DFT results

formula; case; theory; remark; result
polar o-phase (Pca21) ZrO2 (111) film with 5 layers of metal ions and vacuum on both sides; polar c axis, -1.5% in-plane biaxial strain, unpassivated; r2SCAN+rVV10; not checked against measurements; "average nearest-neighbour bond length in cation plane 1 starting from the polarisation's positive face 2.118 Å; average nearest-neighbour bond length in cation plane 2 starting from the polarisation's positive face 2.128 Å; average nearest-neighbour bond length in cation plane 3 starting from the polarisation's positive face 2.128 Å; average nearest-neighbour bond length in cation plane 4 starting from the polarisation's positive face 2.129 Å; average nearest-neighbour bond length in cation plane 5 starting from the polarisation's positive face 2.113 Å"
slab model of the monoclinic HfO2 (110) surface (P21/c, free-standing, 8 cation layers); 1 × (O → 2 F) per face per cell, cell area 38 Å²; r2SCAN+rVV10; not checked against measurements; "mean nearest-neighbor cation–anion distance in cation layer 1 from the surface (two-face average) 2.070 Å; mean nearest-neighbor cation–anion distance in cation layer 2 from the surface (two-face average) 2.125 Å; mean nearest-neighbor cation–anion distance in cation layer 3 from the surface (two-face average) 2.119 Å; mean nearest-neighbor cation–anion distance in cation layer 4 from the surface (two-face average) 2.125 Å"
substrate-free ultrathin film of anatase-type TiO2 (parent space group I41/amd, (110) orientation, 12 cation layers); clean surface; r2SCAN+rVV10; not checked against measurements; "mean nearest-neighbor cation–anion distance in cation layer 1 from the surface (two-face average) 1.812 Å; mean nearest-neighbor cation–anion distance in cation layer 2 from the surface (two-face average) 1.958 Å; mean nearest-neighbor cation–anion distance in cation layer 3 from the surface (two-face average) 1.929 Å; mean nearest-neighbor cation–anion distance in cation layer 4 from the surface (two-face average) 1.950 Å; mean nearest-neighbor cation–anion distance in cation layer 5 from the surface (two-face average) 1.941 Å; mean nearest-neighbor cation–anion distance in cation layer 6 from the surface (two-face average) 1.944 Å"
slab model of the antipolar orthorhombic Pbca Hf0.5Zr0.5O2 (211) surface (free-standing, 4 cation layers); clean slab, Hf and Zr on alternating planes, indexed to a 10.0 × 5.2 × 5.1 Å bulk cell; r2SCAN+rVV10; not checked against measurements; "avg. bond length (cation layer no. 1 from the higher-vacuum-level surface) 2.118 Å; avg. bond length (cation layer no. 2 from the higher-vacuum-level surface) 2.140 Å; avg. bond length (cation layer no. 3 from the higher-vacuum-level surface) 2.140 Å; avg. bond length (cation layer no. 4 from the higher-vacuum-level surface) 2.118 Å"